DFT results

α-cristobalite SiO2(101) slab with 4.9 single Si–OH groups per square nanometer of surface, reaction O-AlMe2* + OH → O-AlMe(OH)* + Me (ligand's substitution by a radical; following O-H* + AlMe3 → O-AlMe2* + CH4; the grafted Al is bonded to one O and one OH of the surface), cell area 1.63 nm² | HSE06-D3(BJ)//r2SCAN+rVV10 (remark: not checked against measurements) | barrier height measured from the separated reactants: -2.02 eV | reverse barrier (from an intermediate): 0.37 eV | effective barrier with desorption included (largest climb from any state to a later one along the reaction path): 0.22 eV